Relaxed structures from a DFT study of O on S's site in free-standing monolayer 2H-MoS2

They can include metastable forms and reference structures, such as a clean host or a free molecule. Learned potentials proposed many of the starting structures, and made any amorphous part.

A slab (Mo36OS71, charge +1, net moment 1 μB), relaxed in HSE06:
108
Lattice="18.902 0 0 -9.451 16.3696 0 0 0 19" pbc="T T F"
S 0 1.819 7.85
S 3.151 1.831 8.003
S 6.302 1.823 8.041
S 9.452 1.822 8.049
S 12.602 1.823 8.041
S 15.753 1.831 8.003
S -1.584 4.541 8.003
S 1.585 4.541 8.003
S 4.733 4.552 8.037
S 14.17 4.552 8.037
S -3.153 7.274 8.041
S 0 7.283 8.025
S 3.154 7.274 8.041
S -4.728 10.002 8.05
S -1.576 10.005 8.042
S 1.577 10.005 8.043
S 4.728 10.002 8.05
S -6.303 12.73 8.041
S -3.149 12.73 8.043
S 0 12.732 8.043
S 3.15 12.73 8.043
S 6.304 12.73 8.041
S 9.451 12.724 8.038
S -7.886 15.455 8.004
S -4.719 15.457 8.025
S -1.572 15.461 8.042
S 1.573 15.461 8.042
S 4.72 15.457 8.025
S 7.887 15.455 8.003
S 7.879 4.549 8.053
S 11.025 4.549 8.053
S 6.304 7.276 8.053
S 9.452 7.276 8.058
S 12.599 7.276 8.053
S 7.877 10.001 8.053
S 11.026 10.001 8.053
Mo 3.137 0.008 9.549
Mo 15.766 0.008 9.548
Mo 0.001 0.078 9.498
Mo -1.51 2.691 9.497
Mo 1.511 2.69 9.497
Mo 0 5.442 9.549
Mo 6.295 0.001 9.582
Mo 9.452 0.001 9.592
Mo 12.608 0.002 9.582
Mo 4.71 2.73 9.574
Mo 7.872 2.728 9.595
Mo 11.032 2.728 9.595
Mo 14.194 2.73 9.574
Mo -3.142 5.441 9.574
Mo 3.142 5.442 9.574
Mo 6.298 5.455 9.596
Mo 9.452 5.456 9.603
Mo 12.605 5.455 9.596
Mo -4.723 8.181 9.595
Mo -1.573 8.179 9.582
Mo 1.574 8.178 9.582
Mo 4.724 8.182 9.595
Mo 7.875 8.185 9.603
Mo 11.028 8.185 9.603
Mo -6.303 10.917 9.595
Mo -3.15 10.912 9.592
Mo 0 10.912 9.589
Mo 3.151 10.913 9.592
Mo 6.303 10.917 9.595
Mo 9.451 10.918 9.596
Mo -4.729 13.647 9.582
Mo -1.576 13.642 9.589
Mo 1.577 13.642 9.589
Mo 4.73 13.647 9.582
Mo -7.883 13.655 9.574
Mo 7.884 13.655 9.574
O 0.001 1.819 10.548
S 3.082 1.823 11.085
S 6.28 1.818 11.129
S 9.452 1.818 11.14
S 12.623 1.818 11.129
S 15.822 1.822 11.085
S -1.543 4.486 11.086
S 1.543 4.485 11.085
S 4.71 4.538 11.128
S 7.872 4.544 11.145
S 11.032 4.544 11.145
S 14.193 4.538 11.129
S -3.139 7.258 11.129
S 0 7.25 11.116
S 3.14 7.258 11.129
S 6.296 7.273 11.145
S 9.452 7.276 11.15
S 12.608 7.273 11.146
S -4.724 10.004 11.141
S -1.573 9.997 11.134
S 1.574 9.997 11.134
S 4.725 10.005 11.14
S 7.876 10.01 11.145
S 11.027 10.01 11.145
S -3.155 12.736 11.134
S 0.001 12.732 11.136
S 3.156 12.737 11.134
S -6.31 12.75 11.129
S 6.31 12.75 11.129
S 9.451 12.751 11.128
S -7.913 15.519 11.085
S -4.747 15.473 11.116
S -1.581 15.463 11.134
S 1.582 15.463 11.134
S 4.748 15.473 11.116
S 7.914 15.519 11.085

A slab (Mo36OS71, charge -1, net moment 1 μB), relaxed in HSE06:
108
Lattice="18.902 0 0 -9.451 16.3696 0 0 0 19" pbc="T T F"
S -0.001 1.818 7.847
S 3.151 1.83 7.998
S 6.3 1.825 8.041
S 12.602 1.822 8.041
S 15.751 1.832 7.996
S -1.585 4.54 7.997
S 1.585 4.542 7.998
S 4.733 4.551 8.036
S 14.168 4.551 8.037
S -3.154 7.273 8.042
S -0.001 7.28 8.025
S 3.155 7.272 8.041
S -1.577 10.003 8.046
S 1.577 10.005 8.046
S -6.305 12.729 8.042
S -3.151 12.731 8.046
S -0.001 12.731 8.047
S 3.151 12.729 8.045
S 6.304 12.731 8.041
S 9.45 12.723 8.037
S -7.887 15.455 7.997
S -4.722 15.457 8.024
S -1.573 15.46 8.046
S 1.574 15.462 8.045
S 4.719 15.457 8.024
S 7.887 15.453 7.997
S 9.45 1.822 8.053
S 7.88 4.548 8.057
S 11.024 4.55 8.057
S 6.304 7.278 8.057
S 9.45 7.275 8.064
S 12.599 7.276 8.058
S -4.73 10.001 8.054
S 4.728 10.001 8.053
S 7.878 10 8.057
S 11.026 10.002 8.058
Mo 3.133 0.009 9.544
Mo 15.767 0.009 9.544
Mo 0 0.074 9.49
Mo -1.511 2.691 9.49
Mo 1.509 2.69 9.492
Mo -0.001 5.437 9.545
Mo 6.292 0.003 9.582
Mo 9.451 0.001 9.593
Mo 12.609 0.003 9.581
Mo 4.709 2.731 9.572
Mo 7.87 2.728 9.597
Mo 11.032 2.728 9.597
Mo 14.195 2.729 9.572
Mo -3.142 5.439 9.573
Mo 3.145 5.44 9.572
Mo 6.297 5.454 9.597
Mo 9.451 5.456 9.606
Mo 12.605 5.454 9.598
Mo -4.723 8.18 9.597
Mo -1.573 8.176 9.582
Mo 1.574 8.176 9.582
Mo 4.722 8.18 9.597
Mo 7.875 8.185 9.606
Mo 11.027 8.185 9.607
Mo -6.303 10.918 9.597
Mo -3.152 10.912 9.594
Mo 0 10.911 9.591
Mo 3.151 10.912 9.593
Mo 6.303 10.918 9.597
Mo 9.451 10.917 9.598
Mo -4.732 13.647 9.582
Mo -1.577 13.642 9.591
Mo 1.577 13.642 9.591
Mo 4.732 13.647 9.581
Mo 7.885 13.656 9.572
Mo 11.015 13.657 9.573
O -0.003 1.817 10.55
S 3.077 1.824 11.082
S 6.276 1.82 11.129
S 9.45 1.817 11.14
S 12.627 1.818 11.128
S 15.826 1.824 11.082
S -1.541 4.478 11.084
S 1.543 4.481 11.082
S 4.706 4.536 11.128
S 7.87 4.542 11.146
S 11.033 4.544 11.146
S 14.194 4.534 11.128
S -0.001 7.242 11.113
S -3.138 7.254 11.129
S 3.139 7.253 11.129
S 6.294 7.273 11.146
S 12.609 7.271 11.147
S -4.726 10.004 11.141
S -1.573 9.993 11.133
S 1.574 9.995 11.133
S 4.723 10.004 11.14
S 7.876 10.011 11.146
S 11.027 10.013 11.147
S -3.158 12.739 11.133
S -0.001 12.731 11.135
S 3.159 12.737 11.133
S -6.313 12.753 11.129
S 6.313 12.755 11.129
S 9.449 12.754 11.128
S -7.918 15.524 11.083
S -4.755 15.476 11.113
S -1.583 15.463 11.133
S 1.584 15.464 11.133
S 4.752 15.475 11.112
S 7.918 15.522 11.082
S 9.45 7.275 11.153
